Calculated properties

Formula	System	Theory	Remark	Result
the reaction Ru(CH2CHCH2)(cod)* → Ru(cod)* + CH2CHCH2* on Ru(0001)	cod: 1,5-cyclooctadiene	harmonic transition-state theory on optB88-vdW//rev-vdW-DF2	the same calculation in rev-vdW-DF2 missed its lab check on barriers; the saddle has no imaginary mode on a rigid slab	log10 k_f(200 °C) in s⁻¹ 12.0; log10 k_f(300 °C) in s⁻¹ 12.3; log10 k_f(400 °C) in s⁻¹ 12.5; lg(k_rev/s⁻¹) at 300 °C, site-normalised, unit coverages 9.5
amorphous indium gallium zinc oxide with an atomic ratio of In:Ga:Zn = 1:4:1	In atom (neighbours O at 2.03, 2.07, 2.12, 2.15 and 2.26 Å; nearest metal Ga at 2.97 Å), defect-free, quenched sample 1	HSE06 ΔSCF on r2SCAN geometries	not checked against measurements; a learned potential made the glass	In 3d binding energy relative to the average for indium in the defect-free film -0.01 eV